Simulation summary

| Formula | Space group | Case | Functional | Remark | Result |
|---|---|---|---|---|---|
| Ti3In(110) | Fm-3m, #225 | 9.3 Å thick | PBEsol+DMFT | doubtful: the cells may differ in a second way, such as a distortion that only some of them made, so their differences needn't come from the stated change | effective mass enhancement 1.531 |
| Pd7SnP2(110) | Fmmm, #69 | 5.9 Å thick | r2SCAN+D3(BJ) | - | mean density of states in a window of roughly ±0.2 eV centred on EF 0.444 states/eV per atom |
| SnGeS2Se2 | P21/m, #11 | free-standing 2D crystal, thickness of 2 layers | rev-vdW-DF2 | - | electron affinity χ 5.53 eV |
| WAs2 | C2/m, #12 | - | DFT-LDA | - | calculated band gap 0.00 eV |